1. m-hafnium(IV) oxide, Lu_Hf-Sn_Hf complex, charge +1, spin 1, about C1 symmetry, nucleus: O with 3 Hf at 2.14 to 2.21 Å and 1 O at 2.26 Å, 4.52 Å from the atom with the most spin: HSE06 isotropic ¹⁷O hyperfine coupling a -27.7 MHz, axial ¹⁷O hyperfine coupling b (A∥ = a + 2b) -47.6 MHz, quadrupole coupling eQVzz/h of ¹⁷O -9.89 MHz, field-gradient asymmetry η 0.10, net spin on the atom (in its Voronoi cell) 0.596 electrons, net s spin on the atom (in its PAW sphere) 0.011 electrons
2. monoclinic ZrO2 (P21/c), Nb on Zr's site next to Sc on Zr's site, charge -1, spin 1/2, about C1 symmetry, nucleus: O with 1 Nb at 1.96 Å, 1 Sc at 2.11 Å and 1 Zr at 2.12 Å, 1.96 Å from the atom with the most spin: DD-PBE0 on HSE06 geometries isotropic ¹⁷O hyperfine coupling a 3.87 MHz, axial ¹⁷O hyperfine coupling b (A∥ = a + 2b) -4.59 MHz, quadrupole coupling eQVzz/h of ¹⁷O 1.67 MHz, net spin on the atom (in its Voronoi cell) 0.027 electrons
3. alpha-aluminum(III) oxide, Ca_Al-La_Al complex, charge 0, spin 1/2, about C1 symmetry, nucleus: O with 2 Al at 1.87 to 1.92 Å, 1 O at 2.14 Å, 1 La at 2.18 Å and 1 Ca at 2.24 Å, 2.14 Å from the atom with the most spin: PBEsol on HSE06 geometries isotropic ¹⁷O hyperfine coupling a -45.9 MHz, axial ¹⁷O hyperfine coupling b (A∥ = a + 2b) -57.1 MHz, quadrupole coupling eQVzz/h of ¹⁷O -5.15 MHz, net spin on the atom (in its Voronoi cell) 0.348 electrons
4. monoclinic gallium sesquioxide, Ca_Ga-v_O complex, charge +3, spin 1, on the Ga site with 4 O at a mean 1.84 Å and the O site with 3 Ga at a mean 1.91 Å, about C1 symmetry, nucleus: O with 3 Ga at 1.85 to 1.98 Å, 2.59 Å from the atom with the most spin: PBEsol on HSE06 geometries isotropic ¹⁷O hyperfine coupling a -9.03 MHz, axial ¹⁷O hyperfine coupling b (A∥ = a + 2b) -13.8 MHz, quadrupole coupling eQVzz/h of ¹⁷O 2.63 MHz, net spin on the atom (in its Voronoi cell) 0.172 electrons
5. B1 magnesium monoxide, Li_Mg-Li_Mg complex, charge 0, spin 1, about D2h symmetry, nucleus: O with 4 Mg at 2.09 to 2.12 Å and 2 Li at 2.38 to 2.39 Å, with the most spin, mean of 2 alike: r2SCAN on HSE06 geometries (remark: HSE06, which gave the structure, may spread the hole too far; in a test radical the isotropic part was over 25% off the all-electron value) isotropic ¹⁷O hyperfine coupling a -33.2 MHz, axial ¹⁷O hyperfine coupling b (A∥ = a + 2b) -44.2 MHz